{"compound": "Sc2Cu3Si", "space_group": "P63/mmc", "method": "phonons alone in r2SCAN, at 300 K", "r2SCAN electron mean free path at 300 K, including any spin-orbit correction [nm]": 6.0, "ρph(300 K) from r2SCAN with any SOC correction [uOhm cm]": 35.54}
{"compound": "SrPd2Au4", "space_group": "I4/mmm", "method": "the Boltzmann equation for a metal (on r2SCAN's electron-phonon coupling, with PBEsol's spin-orbit correction)", "r2SCAN electron mean free path at 300 K, including any spin-orbit correction [nm]": 16.6, "resistivity due to electron-phonon scattering at 300 K [uOhm cm]": 16.08, "300 K resistivity of 8-nm-wide square nanowires from r2SCAN, corrected for spin-orbit interaction where applicable [uOhm cm]": 40.8, "r2SCAN Drude scattering time τ of electrons at 300 K, including any SOC correction [fs]": 22.4, "ρ_max/ρ_min over directions (r2SCAN, SOC-corrected where applicable)": 2.13, "lowest principal value of ρe-ph at 300 K from r2SCAN with any correction for spin-orbit interaction [uOhm cm]": 13.24}
{"compound": "Zr2AlC MAX phase", "space_group": "P63/mmc", "method": "phonons alone in r2SCAN, at 300 K", "r2SCAN electron mean free path at 300 K, including any spin-orbit correction [nm]": 8.5, "ρph(300 K) from r2SCAN with any SOC correction [uOhm cm]": 23.47}
{"compound": "Zr2WSi2", "space_group": "P4/mbm", "method": "the Boltzmann equation for a metal (on r2SCAN's electron-phonon coupling, with PBEsol's spin-orbit correction)", "r2SCAN electron mean free path at 300 K, including any spin-orbit correction [nm]": 8.0, "ρph(300 K) from r2SCAN with any SOC correction [uOhm cm]": 57.73, "300 K resistivity of 8-nm-wide square nanowires from r2SCAN, corrected for spin-orbit interaction where applicable [uOhm cm]": 109.4, "r2SCAN Drude scattering time τ of electrons at 300 K, including any SOC correction [fs]": 19.9, "maximum-to-minimum directional resistivity ratio": 1.22, "ρph(300 K) along the most conductive axis [uOhm cm]": 54.27}
{"compound": "BaSrZn", "space_group": "P4/nmm", "method": "phonons alone in r2SCAN, at 300 K", "r2SCAN electron mean free path at 300 K, including any spin-orbit correction [nm]": 5.6, "ρph(300 K) from r2SCAN with any SOC correction [uOhm cm]": 42.41}
{"compound": "rock-salt YSb", "space_group": "Fm-3m", "method": "the Boltzmann equation for a metal (on r2SCAN's electron-phonon coupling, with PBEsol's spin-orbit correction)", "r2SCAN electron mean free path at 300 K, including any spin-orbit correction [nm]": 30.4, "ρph(300 K) from r2SCAN with any SOC correction [uOhm cm]": 26.34, "Drude relaxation time at 300 K [fs]": 44.2, "ρ_max/ρ_min over directions (r2SCAN, SOC-corrected where applicable)": 1.00, "lowest principal value of ρe-ph at 300 K from r2SCAN with any correction for spin-orbit interaction [uOhm cm]": 26.34}
{"compound": "Zr5C3N2", "space_group": "R-3m", "method": "phonons alone in r2SCAN, at 300 K", "r2SCAN electron mean free path at 300 K, including any spin-orbit correction [nm]": 10.8, "ρph(300 K) from r2SCAN with any SOC correction [uOhm cm]": 13.42}
{"compound": "VW2C2", "space_group": "R-3m", "method": "the Boltzmann equation for a metal (on r2SCAN's electron-phonon coupling, with PBEsol's spin-orbit correction)", "r2SCAN electron mean free path at 300 K, including any spin-orbit correction [nm]": 2.7, "resistivity due to electron-phonon scattering at 300 K [uOhm cm]": 42.45, "300 K resistivity of 8-nm-wide square nanowires from r2SCAN, corrected for spin-orbit interaction where applicable [uOhm cm]": 43.6, "r2SCAN Drude scattering time τ of electrons at 300 K, including any SOC correction [fs]": 5.3, "ρ_max/ρ_min over directions (r2SCAN, SOC-corrected where applicable)": 2.10, "lowest principal value of ρe-ph at 300 K from r2SCAN with any correction for spin-orbit interaction [uOhm cm]": 35.05}
{"compound": "Hf2Zr2C3", "space_group": "C2/m", "method": "the Boltzmann equation for a metal (on r2SCAN's electron-phonon coupling, with PBEsol's spin-orbit correction)", "r2SCAN electron mean free path at 300 K, including any spin-orbit correction [nm]": 8.1, "ρph(300 K) from r2SCAN with any SOC correction [uOhm cm]": 24.24, "300 K resistivity of 8-nm-wide square nanowires from r2SCAN, corrected for spin-orbit interaction where applicable [uOhm cm]": 27.8, "r2SCAN Drude scattering time τ of electrons at 300 K, including any SOC correction [fs]": 15.0, "maximum-to-minimum directional resistivity ratio": 2.61, "ρph(300 K) along the most conductive axis [uOhm cm]": 16.53}
{"compound": "Zr3ON", "space_group": "R-3", "method": "phonons alone in r2SCAN, at 300 K", "r2SCAN electron mean free path at 300 K, including any spin-orbit correction [nm]": 2.5, "ρph(300 K) from r2SCAN with any SOC correction [uOhm cm]": 78.99}
{"compound": "NaCl-type ScBi", "method": "the Boltzmann equation for a metal (on r2SCAN's electron-phonon coupling, with PBEsol's spin-orbit correction)", "r2SCAN electron mean free path at 300 K, including any spin-orbit correction [nm]": 21.1, "resistivity due to electron-phonon scattering at 300 K [uOhm cm]": 24.52, "r2SCAN Drude scattering time τ of electrons at 300 K, including any SOC correction [fs]": 34.5, "ρ_max/ρ_min over directions (r2SCAN, SOC-corrected where applicable)": 1.00, "lowest principal value of ρe-ph at 300 K from r2SCAN with any correction for spin-orbit interaction [uOhm cm]": 24.52}
{"compound": "LaSnBi", "space_group": "Cmcm", "method": "the Boltzmann equation for a metal (on r2SCAN's electron-phonon coupling, with PBEsol's spin-orbit correction)", "r2SCAN electron mean free path at 300 K, including any spin-orbit correction [nm]": 7.8, "ρph(300 K) from r2SCAN with any SOC correction [uOhm cm]": 36.89, "300 K resistivity of 8-nm-wide square nanowires from r2SCAN, corrected for spin-orbit interaction where applicable [uOhm cm]": 49.6, "r2SCAN Drude scattering time τ of electrons at 300 K, including any SOC correction [fs]": 11.0, "maximum-to-minimum directional resistivity ratio": 7.44, "ρph(300 K) along the most conductive axis [uOhm cm]": 24.44}
{"compound": "Pb5Te6", "space_group": "C2/m", "method": "the Boltzmann equation for a metal (on r2SCAN's electron-phonon coupling, with PBEsol's spin-orbit correction)", "r2SCAN electron mean free path at 300 K, including any spin-orbit correction [nm]": 1.3, "ρph(300 K) from r2SCAN with any SOC correction [uOhm cm]": 264.38, "300 K resistivity of 8-nm-wide square nanowires from r2SCAN, corrected for spin-orbit interaction where applicable [uOhm cm]": 289.3, "Drude relaxation time at 300 K [fs]": 3.9, "ρ_max/ρ_min over directions (r2SCAN, SOC-corrected where applicable)": 1.30, "lowest principal value of ρe-ph at 300 K from r2SCAN with any correction for spin-orbit interaction [uOhm cm]": 233.75}
{"compound": "SrTa7O9", "space_group": "P4/mmm", "method": "the Boltzmann equation for a metal (on r2SCAN's electron-phonon coupling, with PBEsol's spin-orbit correction)", "r2SCAN electron mean free path at 300 K, including any spin-orbit correction [nm]": 7.1, "resistivity due to electron-phonon scattering at 300 K [uOhm cm]": 47.25, "300 K resistivity of 8-nm-wide square nanowires from r2SCAN, corrected for spin-orbit interaction where applicable [uOhm cm]": 58.4, "r2SCAN Drude scattering time τ of electrons at 300 K, including any SOC correction [fs]": 13.4, "ρ_max/ρ_min over directions (r2SCAN, SOC-corrected where applicable)": 8.48, "lowest principal value of ρe-ph at 300 K from r2SCAN with any correction for spin-orbit interaction [uOhm cm]": 33.36}
{"compound": "Sc10Al4O3", "space_group": "I4/mmm", "method": "phonons alone in r2SCAN, at 300 K", "r2SCAN electron mean free path at 300 K, including any spin-orbit correction [nm]": 3.7, "resistivity due to electron-phonon scattering at 300 K [uOhm cm]": 81.10}
{"compound": "Tm3InO", "space_group": "Pm-3m", "method": "phonons alone in r2SCAN, at 300 K", "r2SCAN electron mean free path at 300 K, including any spin-orbit correction [nm]": 4.7, "resistivity due to electron-phonon scattering at 300 K [uOhm cm]": 31.65}
{"compound": "Sc2AlSi", "space_group": "Amm2", "method": "phonons alone in r2SCAN, at 300 K", "r2SCAN electron mean free path at 300 K, including any spin-orbit correction [nm]": 7.0, "ρph(300 K) from r2SCAN with any SOC correction [uOhm cm]": 26.08}
{"compound": "Sc2HfN3", "space_group": "P-3m1", "method": "the Boltzmann equation for a metal (on r2SCAN's electron-phonon coupling, with PBEsol's spin-orbit correction)", "r2SCAN electron mean free path at 300 K, including any spin-orbit correction [nm]": 11.7, "ρph(300 K) from r2SCAN with any SOC correction [uOhm cm]": 13.26, "300 K resistivity of 8-nm-wide square nanowires from r2SCAN, corrected for spin-orbit interaction where applicable [uOhm cm]": 28.8, "r2SCAN Drude scattering time τ of electrons at 300 K, including any SOC correction [fs]": 12.9, "ρ_max/ρ_min over directions (r2SCAN, SOC-corrected where applicable)": 1.38, "lowest principal value of ρe-ph at 300 K from r2SCAN with any correction for spin-orbit interaction [uOhm cm]": 12.04}
{"compound": "TiNbTc2", "space_group": "Fm-3m", "method": "phonons alone in r2SCAN, at 300 K", "r2SCAN electron mean free path at 300 K, including any spin-orbit correction [nm]": 8.9, "ρph(300 K) from r2SCAN with any SOC correction [uOhm cm]": 10.10}
{"compound": "BaRhCu2", "space_group": "R3m", "method": "phonons alone in r2SCAN, at 300 K", "r2SCAN electron mean free path at 300 K, including any spin-orbit correction [nm]": 13.4, "resistivity due to electron-phonon scattering at 300 K [uOhm cm]": 12.32}
{"compound": "Sc3AuN", "space_group": "Imma", "method": "the Boltzmann equation for a metal (on r2SCAN's electron-phonon coupling, with PBEsol's spin-orbit correction)", "r2SCAN electron mean free path at 300 K, including any spin-orbit correction [nm]": 2.7, "resistivity due to electron-phonon scattering at 300 K [uOhm cm]": 95.42, "300 K resistivity of 8-nm-wide square nanowires from r2SCAN, corrected for spin-orbit interaction where applicable [uOhm cm]": 101.9, "r2SCAN Drude scattering time τ of electrons at 300 K, including any SOC correction [fs]": 7.7, "ρ_max/ρ_min over directions (r2SCAN, SOC-corrected where applicable)": 1.38, "lowest principal value of ρe-ph at 300 K from r2SCAN with any correction for spin-orbit interaction [uOhm cm]": 80.36}
{"compound": "La3CS2", "space_group": "Fddd", "method": "phonons alone in r2SCAN, at 300 K", "r2SCAN electron mean free path at 300 K, including any spin-orbit correction [nm]": 5.5, "ρph(300 K) from r2SCAN with any SOC correction [uOhm cm]": 52.39}
{"compound": "rock-salt HfN", "space_group": "Fm-3m", "measured": "resistivity = 33 μΩ cm (rock-salt, bulk, approximate)", "method": "the Boltzmann equation for a metal (on r2SCAN's electron-phonon coupling, with PBEsol's spin-orbit correction)", "r2SCAN electron mean free path at 300 K, including any spin-orbit correction [nm]": 4.3, "resistivity due to electron-phonon scattering at 300 K [uOhm cm]": 16.33, "300 K resistivity of 8-nm-wide square nanowires from r2SCAN, corrected for spin-orbit interaction where applicable [uOhm cm]": 22.7, "r2SCAN Drude scattering time τ of electrons at 300 K, including any SOC correction [fs]": 3.6, "ρ_max/ρ_min over directions (r2SCAN, SOC-corrected where applicable)": 1.00, "lowest principal value of ρe-ph at 300 K from r2SCAN with any correction for spin-orbit interaction [uOhm cm]": 16.33}
{"compound": "Zr2Si", "space_group": "I4/mcm", "method": "phonons alone in r2SCAN, at 300 K", "r2SCAN electron mean free path at 300 K, including any spin-orbit correction [nm]": 9.9, "ρph(300 K) from r2SCAN with any SOC correction [uOhm cm]": 20.45}